Simulation summary

Cd2AsI (#187), at 1 GPa by DFT-PBE → density of states N(E) averaged over approximately E_F ± 0.2 eV 0.228 states/eV per atom, Fermi velocity averaged over the Fermi surface 4.872 10⁵ m/s